Computed values

When Bi$_2$CuK$_4$Rb (R$\bar{3}$m) is calculated with AK13, the electron band mass is 0.40 m_e.
We ran HSE06 on NiCo$_5$Fe$_2$ (I4/mmm) (-2% uniaxial strain along [001]) (remark: doubtful: the cells may be in different spin or electronic states, so their differences needn't come from the stated change) and found that its magnetic moment is 2.02 Bohr magnetons per atom.
We ran r2SCAN+D4 on AuCu$_2$Ba$_4$ (P$\bar{1}$) (P-1 order) (remark: doubtful: it includes the strain energy of another functional's geometry) and found that its heat of formation is -0.14 eV/atom.
We ran r2SCAN+D3(BJ) on thiourea phase V (CH$_4$N$_2$S) (at 4.5 GPa) (remark: doubtful) and found that its softest optical mode frequency at q = 0 (negative if unstable) is 30.43 cm⁻¹.
When HgCdMgSe$_3$ (C222$_1$) (on the lattice of MgCdHgS3) is calculated with PBEsol, the compression modulus is 49 GPa.
We ran r2SCANh on ZrBiLaCaO$_6$ (R3) (on the lattice of SrLaBiZrO6) and found that its calculated minimum direct band gap is 4.795 eV and its median energy of optical transitions is 8.492 eV.
When AlInAs$_2$ (P3m1) is calculated with LDA, the cell volume per atom is 24.9 A^3/atom.
When Cd$_2$Cu$_2$Ba$_2$Te$_5$ (P1) (P1 order with 59% unlike pairs) is calculated with HISS, the calculated bandgap is 1.70 eV.
When Al$_2$In$_3$Sb$_2$As$_3$ (Imm2) (+3% biaxial strain in the (010) plane, other dimensions held) is calculated with PET-OMat-S (machine-learned potential), the energy relative to the unstrained structure is 17.72 meV/atom and the average in-plane stress (σ$_{xx}$ + σ$_{yy}$)/2 (tensile > 0) is 3.008 GPa.
We ran HSEsol on Tb$_2$Ba$_3$O$_5$Cl$_2$ (I4/mmm) (+2.4% biaxial strain in the (110) plane) and found that its magnetic moment is 1.00 Bohr magnetons per atom.
We ran LDA on SnMn$_3$ (P6$_3$/mmc) and found that its heat of formation is 0.18 eV/atom.
We ran MACE-MPA-0 (machine-learned potential) on Ba2Pd3O5 (Cmmm) (at 15 GPa) and found that its cell volume per atom is 14.4 A^3/atom.
We ran MACE-MPA-0 (machine-learned potential) on BiYLaO$_2$ (P4/mmm) and found that its heat of formation is -2.77 eV/atom.
We ran HISS on BiSn$_3$Pt$_4$Ba$_2$ (P$\bar{4}$m2) and found that its cell volume per atom is 24.5 A^3/atom.
We ran r2SCAN+D3(BJ) on HgS (P3$_1$21) and found that its electronic DOS in a window of about ±0.2 eV centered on the Fermi energy is 0.294 states/eV per atom.
When Zn$_4$HgCdTe$_6$ (P3m1) is calculated with Stillinger-Weber (force field), the C44 is 15.99 GPa, the ν$_H$ is 0.327, the v$_L$ (polycrystal) is 3.496 km s⁻¹, the v$_t$ (polycrystal) is 1.774 km s⁻¹ and the Debye temperature from elastic constants is 190.3 K.